DFT-r2SCAN run on Yb₂Ge (Fm-3m, No. 225) (remark: the magnetic order is undecided) finished: magnetic moment = 0.05 μB per atom
r2SCAN+rVV10 run on CeCd(PO4)2 (I-4m2) finished: magnetic moment = 0.00 μB per atom
DFT-r2SCAN run on Pd₂RbCsTe₄ (C222₁, No. 20) finished: magnetic moment = 0.00 μB per atom
r2SCAN+rVV10 run on Cd₃AsI₃ (Pmm2, No. 25) finished: magnetic moment = 0.00 μB per atom